Calculated properties

| Compound | Space group | Case | Method | Result |
|---|---|---|---|---|
| AgHg2AlTe4 | I-42m | - | GGA-PBEsol | min. optical phonon freq. at Γ (imag. as negative) 25.38 cm-1 |
| ordered Mg0.5Zn0.5SiAs2 | Pc, no. 7 | - | r²SCAN | hole effective mass mh* harmonically averaged over directions 0.279 m₀; maximum zone-centre phonon frequency ω_max of the modelled cell 406.2 cm-1; excess enthalpy over a mechanical mixture of Pna21 MgSiAs2 and Pna21 ZnSiAs2 9.310 meV atom⁻¹ |
| LaAgSn | P6_3mc, no. 186 | - | r²SCAN | min. optical phonon freq. at Γ (imag. as negative) 63.89 cm-1 |
| AgTaCl6 | R-3, no. 148 | biaxial ε∥ = +0.75%, (0001) plane | GGA-PBEsol | energy relative to the unstrained structure 0.230 meV atom⁻¹; average in-plane stress (tensile positive) 0.196 GPa |